Calculated properties

[RPBE//rev-vdW-DF2] reaction Pt(MeCp)(CH3)* → Pt(CH3)* + (MeCp)* on Si-terminated PtSi(011) (axes b < a < c) (remark: this method puts whole depositions too far uphill): Δ_rE for separately adsorbed species = -0.61 eV
[RPBE + transition-state theory with a kT/h prefactor] O vacancy near the interface of SiO2 on Si0.75Ge0.25(001) at the in-plane lattice constant of Si, 0.1 Å into the amorphous SiO2 from interface 1, total charge 0, reaction: Si-Si + HF → Si-F + H-Si (remark: one path at one site in one model; not checked against measurements): base-10 logarithm of the zero-point-corrected forward rate in s⁻¹ at 125 °C = -5.5, base-10 logarithm of the zero-point-corrected forward rate in s⁻¹ at 400 °C = 2.2, decadic logarithm of the ZPVE-corrected rate constant of the reverse reaction in s⁻¹ at 125 °C = -16.4, decadic logarithm of the ZPVE-corrected rate constant of the reverse reaction in s⁻¹ at 400 °C = -4.2
[HSE06 on r²SCAN geometries] a-In-Zn-O (cation ratio In:Zn = 1:1), Zn atom (bonded to 5 O; 3.73 Å from the defect) at an O vacancy (charge +2; the missing O was bonded to 3 In and 1 Zn; nearest metals Zn at 2.1 Å, In at 2.4 Å, In at 2.6 Å, In at 2.7 Å and Zn at 2.8 Å) (remark: such values missed their lab check; a learned potential made the glass): C_Q(⁶⁷Zn) = 20.3 MHz
[HSE06 on r²SCAN geometries] amorphous In-Ga-Zn-O (In:Ga:Zn = 1:3:6), H atom (of a hydroxyl; nearest O at 0.980 and 1.76 Å; its O has Zn at 1.93 Å (which has 4 O), Zn at 1.98 Å (4 O)) at interstitial H (charge -1; as a hydroxyl; nearest metals Zn at 2.4 Å, Zn at 2.5 Å, Zn at 2.6 Å, Ga at 2.6 Å and Zn at 3.0 Å) (remark: such values missed their lab check, which had only other elements; a learned potential made the glass; metals trap two of the electrons, and in HSE06 such forms are almost never as stable as charge +1; includes a lasting rearrangement of the glass): ²H C_Q = 0.243 MHz, electric-field-gradient (EFG) asymmetry η = 0.06
[DFT (r2SCAN)] amorphous InGaZnO4 (cooled at 3 K/ps), In atom (neighbours O at 2.11, 2.12, 2.22, 2.24 and 2.29 Å; nearest metal Zn at 3.00 Å; 4.64 Å from the defect) at an O vacancy (charge +1; the missing O was bonded to 1 In, 1 Ga and 2 Zn; nearest metals Ga at 1.9 Å, Zn at 2.0 Å, Zn at 2.3 Å, In at 2.5 Å and Zn at 3.0 Å) (remark: not checked against measurements; a learned potential made the glass; this method's Ga and In couplings were 30 to 70% too small in two measured radicals; the isotropic part lacks core polarization; this form is never the stable one in HSE06): Fermi contact term for ¹¹⁵In = 183 MHz, smallest-magnitude eigenvalue of the In-115 hyperfine matrix = 179 MHz, intermediate-magnitude principal value of the ¹¹⁵In hyperfine tensor = 179 MHz, largest-magnitude eigenvalue of the In-115 hyperfine matrix = 192 MHz
[hybrid DFT (HSE06)] F-decorated O vacancy near the interface of amorphous SiO2 on amorphous InGaZnO4 (interface model 2), at a depth of 0.4 Å in amorphous SiO2 from interface 1 (remark: one site in one model; includes a wider rearrangement of the stack; not checked against measurements): energy gain on capture of a free F atom (positive if bound) without change of the charge state +1 = 6.74 eV, energy gain on capture of a free F atom (positive if bound) without change of the charge state 0 = 3.45 eV, energy gain on capture of a free F atom (positive if bound), Fermi level at the a-InGaZnO4 valence band maximum = 5.02 eV, E_bind of F (isolated-atom reference, positive = stable against loss of the atom), E_F at mid-gap of amorphous InGaZnO4 = 6.33 eV, binding energy of F relative to a free F atom (positive if bound), Fermi level at the CBM of amorphous InGaZnO4 = 5.50 eV
[transition-state theory with Eckart tunneling on ωB97M-V//ωB97X-D3(BJ)] gas-phase silylation reaction Al(CH3)3 + SiHCl3 → Al(SiCl3)(CH3)2 + CH4 (remark: not checked against measurements): log10 P_rxn (per collision, T = 100 °C, high-pressure limit) = -21.8, log10 P_rxn (per collision, T = 200 °C, high-pressure limit) = -18.4, log10 P_rxn (per collision, T = 300 °C, high-pressure limit) = -16.1, log10 P_rxn (per collision, T = 400 °C, high-pressure limit) = -14.4
[transition-state theory on r²SCAN+rVV10 (no better than guessing on published processes)] W(110) (clean) vs. a-HfO2 (6.7 OH nm⁻²), initial uptake of tetrakis(dimethylamido)hafnium after the inhibitor (diethylamino)trimethylsilane (100 Pa; a full layer wherever it stays), under 10 Pa of precursor (remark: this method missed its lab check on sticking probabilities; first steps on ideal surfaces, not a film's selectivity; one patch of a glass that a learned potential made; the limits are for a further step that takes 1 s or no time; this approach missed its lab check on selectivity; uptake on W(110) may be too high): lower bound on log10 of the ratio of uptake rates, W(110) to HfO2, at 150 °C = -12.4, upper limit of log10 of the uptake rate on W(110) over that on HfO2 at 150 °C = 0.6
[a collision-limit estimate on ωB97M-V//PBE0-D3(BJ)] gas-phase reaction SiCl3(NiPr2) → SiCl3 + NiPr2 (remark: not checked against measurements): maximum possible log10 k∞ at 200 °C, k∞ in s⁻¹ = -24.4, maximum possible log10 k∞ at 300 °C, k∞ in s⁻¹ = -16.6, maximum possible log10 k∞ at 400 °C, k∞ in s⁻¹ = -11.1
[DFT (r2SCAN)] ZrSiO4 [I41/amd, no. 141], Si-site P (PSi): number of singly occupied orbitals in the +1 charge state = 0.0, number of singly occupied orbitals in the 0 charge state = 1, number of singly occupied orbitals in the -1 charge state = 0.0
[HSE06-D3(BJ)//r²SCAN+rVV10 with a CCSD(T) cluster correction] hydrogen-passivated silicon (110) surface outside the reaction site, reaction Cl* + H* → HCl(g) (recombinative desorption) at two bonded surface atoms (Si-Cl and Si-H), 1.25 nm² simulation cell (remark: not checked against measurements): overall reaction energy, products separated = 3.07 eV, pre-desorption reaction energy (to adsorbed products) = 2.84 eV, desorption energy of the gas-phase product = 0.23 eV
[hybrid DFT (HSE06)] ferroelectric orthorhombic HfO2, O-site C (CO), most stable geometry for each charge state (remark: the supercell may bias an open shell's anisotropy; not checked against measurements): hydrostatic strain-induced shift in formation energy for charge state q = -1 at ΔV/V = -1.5%, with E_F at the valence band maximum = 112 meV, change in defect formation energy at -1% strain under uniaxial stress along [100], charge state -1, Fermi level at the VBM = 41 meV, change in defect formation energy at +1% strain under uniaxial stress along [100], charge state -1, Fermi level at the VBM = -41 meV
[B2GP-PLYP-D3(BJ)//ωB97X-D3(BJ)] gas-phase dissociative electron attachment e⁻ + AsEt3 → AsEt2⁻ + C2H5 (remark: not checked against measurements): thermochemical threshold at 0 K = 1.83 eV
[DFT (r2SCAN)] amorphous In-Ga-Zn-O (In:Ga:Zn = 1:1:4), O atom (bonded to 2 In and 2 Zn; 2.84 Å from the defect) at interstitial H (charge -1; as H on metal; nearest metals In at 1.8 Å, In at 2.0 Å, Zn at 3.0 Å, Zn at 3.0 Å and Zn at 3.2 Å) (remark: not checked against measurements; a learned potential made the glass; usually not the lowest form at this charge; includes a lasting rearrangement of the glass; without the cell's charged background, about 0.2 eV higher per unit of positive charge; with the core hole its sign may differ): initial-state oxygen 1s core-electron binding energy minus its mean value in the film without defects = -0.47 eV, defect-induced initial-state shift in the O 1s binding energy of the same atom = -0.20 eV
[r²SCAN with HSE06 band edges] Dy2O3 [Ia-3, no. 206], Dy-site La (LaDy), substitutional 8a site bonded to 6 O, mean bond length at the site 2.28 Å, atoms exchanged with the pure elemental phases (remark: the guest's 4f shell is frozen; not checked against measurements): defect formation energy E^f for a mid-gap Fermi level = 0.64 eV, preferred defect charge q with the electron chemical potential at mid-gap = 0.00 e
[DFT-LDA] polar orthorhombic (Pca21) ZrO2 with Sc on 6.25% of the cation sites and compensating vacancies on 1.56% of the O sites, (001) film at -3% biaxial strain, one quasi-random Zr30Sc2O63 cell (remark: not checked against measurements): lattice parameter a = 5.045 angstrom, b = 4.865 angstrom, cell length c = 5.153 angstrom
[ωB97M-V/SMD//B3LYP-D4] second intermediate in the aqueous cleavage of the Si-Ge bond of SiH(SiH3)2-GeH3 (a cluster model of SiGe) by F⁻, 3 further explicit waters, etchant at 1 mol/L, associative path; at this point: with the bond broken and a new group on the center: bond order (Wiberg) of the Si–Ge linkage to the departing fragment = 0.08, intrinsic atomic orbital (IAO) charge on the Si center = 0.65 e, leaving Ge atom charge (IAO) = -0.29 e, Wiberg index of the Si–F bond just formed = 0.51
[HSE06 on r²SCAN geometries] GaN [F-43m], Ti on Ga's site at the intrinsic stacking fault on (111), charge +1 (remark: not checked against measurements): dopant segregation energy at the site closest to the fault plane, taken from the side of the polar fault with the lower dopant energy, negative values meaning segregation is favored = 0.038 eV, minimum segregation energy over sites near the planar fault, for the side of the polar fault on which the defect has the lower energy, negative if bound to the fault = -0.028 eV
[harmonic transition-state theory on rev-vdW-DF2] *RhF6 + *Al → *RhF5 + *AlF on Rh(111) (remark: this method missed its lab check on barriers; the barrier may be too low, as DFT didn't follow the whole path; a lower minimum lies just before the saddle): log10 of the forward rate constant in s⁻¹ at 200 °C, per site at unit coverages = 11.2, log10 of the forward rate constant in s⁻¹ at 300 °C, per site at unit coverages = 11.5, log10 of the forward rate constant in s⁻¹ at 400 °C, per site at unit coverages = 11.7
[ωB97M-V/C-PCM//B3LYP-D4 with no outer waters] reaction of [MoO2F2(H2O)2] with HF in water to give [MoOF3(OH)(H2O)] and H2O (remark: not checked against measurements, and ωB97M-V/SMD's mean absolute error on binding constants is 8.1 log units): log K at 25 °C = -3.2
[detailed balance with unit sticking on RPBE//rev-vdW-DF2] cyclo[CH2CH2CH2CHCH] adsorbed on N-terminated ε-TaN(10-11) (remark: the same calculation in rev-vdW-DF2 missed its lab check on binding energies): log10(k_des/s⁻¹) at 200 °C = 11.0, log10(k_des/s⁻¹) at 300 °C = 12.2, log10(k_des/s⁻¹) at 400 °C = 13.1
[r²SCAN-D4//ωB97X-D3(BJ)] removal of one chlorine atom from an isolated C2F5Cl molecule to leave C2F5, parent molecule: chloropentafluoroethane (remark: not checked against measurements): 0 K bond dissociation energy = 3.49 eV
[ωB97M-V//PBE0-D3(BJ)] gas-phase reaction Sn(tBu)(NMe2)3 + NH3 → Sn(NH2)(NMe2)3 + isobutane (remark: not checked against measurements; the barrier from the reactants' complex may be much higher): one-step activation enthalpy at 298 K relative to the separated reactants = 191.2 kJ/mol, ΔG‡ (298 K, 1 bar), one step, relative to separated reactants = 238 kJ/mol, ΔG‡ (500 K, 1 bar), one step, relative to separated reactants = 269 kJ/mol, ΔG‡ (700 K, 1 bar), one step, relative to separated reactants = 299 kJ/mol
[r²SCAN+rVV10//rev-vdW-DF2] Al(N(CH3)2)F* → Al(N(CH3)2)* + F* on the Al/Rh-terminated RhAl(110) surface (remark: this method puts whole depositions too far uphill): Δ_rE for separately adsorbed species = 1.05 eV
[r²SCAN+rVV10] pseudomorphic Pd on Ag(110), 1 monolayer: electron work function = 4.67 eV, nearest-neighbor distance from the first layer to substrate Ag = 2.68 angstrom, first-layer Bader charge per atom = -0.15 e, absolute Hirshfeld spin moment per atom of the top layer = 0.00 μB, top-layer ε_d relative to E_F = -1.45 eV
[harmonic transition-state theory on optB88-vdW//rev-vdW-DF2] scission of surface-bound CH3N(CH3)CH2CHCH2 into surface-bound N(CH3)2 and CH2CHCH2 on the Al termination of θ-CuAl2(001) (remark: the same calculation in rev-vdW-DF2 missed its lab check on barriers): log10 of the forward rate constant in s⁻¹ at 200 °C = 5.5, log10 of the forward rate constant in s⁻¹ at 300 °C = 7.0, log10 of the forward rate constant in s⁻¹ at 400 °C = 8.1, log10 of the reverse rate coefficient in s⁻¹ per surface site at 300 °C, for unit coverages of the reacting species = 0.1, log10 of the reaction probability per gas-surface collision at 300 °C = 0.0
[r²SCAN+rVV10] polar orthorhombic (Pca21) HfO2 with La on 6.25% of the cation sites, Sc on 6.25% of the cation sites and compensating vacancies on 3.12% of the O sites, stress-free, one quasi-random Hf28La2Sc2O62 cell (remark: not checked against measurements): B_H = 201 GPa, Hill shear modulus, G_H = 102 GPa
[DFT (r2SCAN)] amorphous In-Ga-Zn-O (In:Ga:Zn = 3:1:1), O atom (bonded to 2 In and 1 Ga; 2.65 Å from the defect) at an O vacancy (charge +2; the missing O was bonded to 3 In; nearest metals In at 2.6 Å, In at 2.6 Å, In at 2.7 Å, In at 3.1 Å and In at 3.5 Å) (remark: such values missed their lab check; a learned potential made the glass): ¹⁷O quadrupolar coupling constant C_Q = 4.67 MHz, electric-field-gradient (EFG) asymmetry η = 0.39
[PBEsol (partly with r²SCAN force constants) + T-matrix and Boltzmann transport] α-Ga2O3, O vacancy, isotropic average, with 1e20 neutral defects per cm³ (remark: the same calculation in r2SCAN missed its lab check; may not be converged in the phonon mesh; the change in the bonds probably reaches beyond the atoms calculated; a lower structure may have been missed; this charge state may not be the stable one): phonon thermal conductivity at 200 K = 21.3 W/(m K), phonon thermal conductivity at 400 K = 9.98 W/(m K), phonon thermal conductivity at 600 K = 6.69 W/(m K)
[r²SCAN+rVV10//rev-vdW-DF2] Al(Me-amd)Cl2* → AlCl2* + Me-amd* on Al/Sc-terminated Al3Sc(111), Me-amd: N,N'-dimethylacetamidinate (remark: the same calculation in rev-vdW-DF2 missed its lab check): TS energy vs. gas-phase reactant = -1.04 eV
[PBE0-D3(BJ)//ωB97X-D3(BJ)] the gas-phase dissociative ionization e⁻ + InCpMe → InMe⁺ + Cp + 2 e⁻ (remark: not checked against measurements): thermochemical threshold at 0 K = 8.50 eV
[r²SCAN-D4/SMD//B3LYP-D4] aqueous oxidation of the Si-C bond of Si(OH)3-CH3 (a cluster model of a low-k organosilicate) by HO2⁻, explicit solvation by 3 extra waters, 1 molar etchant, oxidation in more than one elementary step (remark: this method missed its lab check): Gibbs free energy of the reactant complex relative to the separated reactants at 25 °C = -14.4 kJ/mol, ΔG_TS1 relative to the sum of the isolated reactants (Si–O bond making, T = 25 °C) = 30.2 kJ/mol, ΔG_IM relative to the sum of the isolated reactants (adduct intermediate, T = 25 °C) = 25.7 kJ/mol, Gibbs energy of the second transition state relative to the separated reactants (C-O forms, Si-C breaks, O-O breaks and H transfer, 25 °C) = 60.5 kJ/mol, ΔG of the product complex vs. separated reactants (25 °C) = -333.3 kJ/mol